Simulation summary

CuZnO2 (P3m1), P substituting for O (next to 3 Cu and 1 Zn), 1 in 18 / GGA-PBEsol / density of states within about 0.4 eV of the Fermi level: 0.637 states/eV per atom
B32 LiAl / r²SCAN+D4 (remark: doubtful) / density of states within about 0.4 eV of the Fermi level: 0.137 states/eV per atom
Fe$_{4}$Pt$_{5}$Ni$_{7}$ (Cmm2, no. 35) / GGA-PBEsol / density of states within about 0.4 eV of the Fermi level: 0.930 states/eV per atom / spin polarisation near the Fermi level: -47.27 % / largest spin moment on one atom: 3.047 μB
Al$_{4}$Zr$_{2}$C$_{5}$ (R$\bar{3}$m, no. 166), Cd atom occupying an Al lattice site (Cd$_\text{Al}$) (site 2 of 2), 25% Cd doping / r²SCAN / density of states within about 0.4 eV of the Fermi level: 0.330 states/eV per atom
NbW2CN2 (P-6m2) / GGA-PBE / density of states within about 0.4 eV of the Fermi level: 0.265 states/eV per atom
WC-type NbN (P-6m2), neutral N vacancy, 54-atom cell / GGA-PBE / density of states within about 0.4 eV of the Fermi level: 0.199 states/eV per atom
RuAl (P4/mmm, no. 123), ε$_{biaxial}$ = +3%, strain plane (001) / LDA / density of states within about 0.4 eV of the Fermi level: 0.754 states/eV per atom
Sn3Si5C4Ge4 (P3m1), neutral C vacancy (site 1 of 4), 48-atom cell / r²SCAN / density of states within about 0.4 eV of the Fermi level: 0.213 states/eV per atom
CoAg2Al3 (P3m1), neutral Co-on-Ag antisite (next to 6 Ag, 3 Al and 3 Co), 24-atom cell / GGA-PBEsol / density of states within about 0.4 eV of the Fermi level: 0.646 states/eV per atom / spin polarisation near the Fermi level: -28.77 % / net spin moment of the cell: 5.018 μB / largest spin moment on one atom: 1.101 μB
IrAl (P3m1, no. 156), neutral Al-site vacancy (V$_\text{Al}$) (site 3 of 4), (0001)-oriented, in-plane biaxial strain of -3%, supercell size 32 atoms / r²SCAN / density of states within about 0.4 eV of the Fermi level: 0.510 states/eV per atom
WSiC2 (P63mc) / GGA-PBE / density of states within about 0.4 eV of the Fermi level: 0.398 states/eV per atom
TaVCN (Cm, no. 8) / GGA-PBE / density of states within about 0.4 eV of the Fermi level: 0.619 states/eV per atom / energy of mixing from TaVN2 and TaVC2 in the Pmm2 structure: -15.40 meV/atom